Computed values

Cs2ZrMo3O12 (R32, no. 155)
functional: r²SCAN
E_form: -2.48 eV atom⁻¹